MgLiNaGeO$_{4}$ (space group C2/m) (2/2 SL) was studied in PBEsol, where its crystallographic density D$_{x}$ equals 4.070 g cm⁻³, its mean nearest-neighbour (NN) spacing equals 1.988 Å, its cell parameter a equals 10.48 Å, its b-axis lattice constant equals 2.953 Å, its length of lattice vector c equals 10.29 Å and its conventional-cell β equals 102.0 deg.

A sheet of ZrTe2 (two layers, parallel, Te over Zr) was studied in PBE+D3(BJ), where its cell parameter a equals 3.881 Å, its mean nearest-neighbour (NN) spacing equals 2.894 Å, its thickness between the outermost atoms equals 10.56 Å and its interlayer separation d (center to center) equals 6.887 Å.

Within LDA, a nanosheet of indium(II) sulfide (2L, θ = 180°, S-over-hollow registry) is found to have a calculated minimum direct energy gap of 1.165 eV.

Within HSEsol, a sheet of ScGe2SbS5 is found to have a calculated minimum direct energy gap of 1.101 eV.

SnTaSe$_{2}$S$_{2}$ (space group Pm) (1/1 SL) was studied in PBE, where its mean density of states in a window of roughly ±0.4 eV centred on E$_{F}$ equals 0.319 states/eV per atom.

A nanosheet of ordered GaTe$_{0.5}$Se$_{0.5}$ was studied in HSE06@PBE (remark: doubtful), where its E$_{vac}$ − E$_{VBM}$ equals 5.4 eV.

Within PBE+D3(BJ), Al2AsPS4Se4 (space group P-4) (2 + 2 superlattice) is found to have a ΔE$_{f}$ of -0.4 eV/atom.

Within PBE, CoNiGeSi (space group Pm) (1 + 1 superlattice) is found to have a ΔE$_{f}$ of -0.4 eV/atom.

A nanosheet of moly disulfide (bilayer, 0° twist, S at the hollow site) was studied in HSEsol, where its calculated energy band gap equals 1.8 eV.

Within PBEsol, tungsten digermanide (space group I4/mmm) is found to have a mean density of states in a window of roughly ±0.4 eV centred on E$_{F}$ of 0.258 states/eV per atom.

InAlScYN$_{4}$ (space group Cm) (1/1 SL) was studied in r2SCAN, where its crystallographic density D$_{x}$ equals 5.695 g cm⁻³, its mean nearest-neighbour (NN) spacing equals 2.133 Å, its cell parameter a equals 10.61 Å, its b-axis lattice constant equals 3.171 Å, its length of lattice vector c equals 5.783 Å and its conventional-cell β equals 96.22 deg.

Within r2SCAN+rVV10, a nanosheet of molybdenum(IV) telluride (bilayer, 180° twist, Te on top of Te) is found to have an interlayer binding energy of the bilayer of 0.209 J/m2.

Within PBE, ordered Hf$_{0.5}$Ti$_{0.5}$Ge (space group Amm2) is found to have a mean density of states in a window of roughly ±0.4 eV centred on E$_{F}$ of 0.540 states/eV per atom.

Within PET-MAD-S 1.6 (machine-learned potential), ordered Hf$_{1.5}$Zr$_{0.5}$SiN (space group Pm) is found to have a bulk modulus K of 147 GPa.

Within PBEsol, PdTeSe (space group P3m1) is found to have a mean density of states in a window of roughly ±0.4 eV centred on E$_{F}$ of 0.427 states/eV per atom.

Within PBE, FeB-type hafnium monosilicide is found to have a mean density of states in a window of roughly ±0.4 eV centred on E$_{F}$ of 0.277 states/eV per atom.

Nb$_{2}$Ta$_{4}$C$_{3}$N$_{3}$ (space group P$\bar{6}$2m) (2/2 SL) was studied in PET-OMat-S (machine-learned potential), where its volume per atom equals 11 A^3/atom.

Sb$_{2}$FeGaO$_{6}$ (space group R3) was studied in PBE+rVV10L+U (remark: not the ground state), where its max. atomic spin moment m$_{s}$ equals 4.259 μ_B.

FeZnLi$_{4}$O$_{4}$ (space group P$\bar{3}$m1) (1/1 SL) was studied in PET-OMat-S (machine-learned potential), where its volume per atom equals 9 A^3/atom.

strontium dioxide (space group I4/mmm) was studied in PBEsol, where its hole eff. mass (directional harmonic avg.) equals 2.318 m_e.

Within GLLB-SC, a sheet of GeBrI (two layers, turned 180°, I over Ge) is found to have a calculated energy band gap of 3.3 eV.

Within PBE+D3(BJ), ordered ZnSe$_{0.5}$Te$_{0.5}$ (space group P3m1) is found to have a hole eff. mass (directional harmonic avg.) of 0.218 m_e.

A nanosheet of Bi$_{2}$SeTe$_{2}$ (bilayer, 180° twist, Te on top of Te) was studied in r2SCAN+D3(BJ), where its interlayer binding energy of the bilayer equals 0.307 J/m2.

rock salt titanium(III) nitride was studied in PBEsol, where its mean density of states in a window of roughly ±0.4 eV centred on E$_{F}$ equals 0.402 states/eV per atom.

A sheet of LuTlPI (two layers, parallel, Tl over I) was studied in rev-vdW-DF2, where its cell parameter a equals 4.048 Å, its mean nearest-neighbour (NN) spacing equals 2.861 Å, its thickness between the outermost atoms equals 14.48 Å and its interlayer separation d (center to center) equals 9.274 Å.

Within PBEsol, a nanosheet of tungsten(IV) sulfide (remark: doubtful: it includes the strain energy of another functional's geometry) is found to have a ΔE$_{f}$ of -0.9 eV/atom.

Within PBEsol0, GaScCu$_{2}$O$_{4}$ (space group P$\bar{3}$m1) (1/1 SL) is found to have a calculated energy band gap of 2.7 eV.

Within LDA, Au2RbCsTe2 (space group Pmm2) (superlattice period 1 + 1) is found to have a calculated energy band gap of 0.9 eV.

A sheet of BiSbTe3 (two layers, turned 180°, Te over a deeper Te) was studied in PBE+D3 (remark: doubtful), where its E$_{vac}$ − E$_{VBM}$ equals 4.9 eV.

FePt2Ni (space group Pmmm) was studied in PBEsol, where its mean density of states in a window of roughly ±0.4 eV centred on E$_{F}$ equals 1.103 states/eV per atom, its spin polarisation near the Fermi level equals -23.49 % and its max. atomic spin moment m$_{s}$ equals 2.934 μ_B.

ordered SnTe$_{0.5}$S$_{1.5}$ (space group C2) was studied in LDA, where its CBM effective mass equals 0.32 m_e.

WMoS2Te2 (space group P3m1) was studied in PET-MAD-S 1.6+D3(BJ) (machine-learned potential), where its volume per atom equals 21 A^3/atom.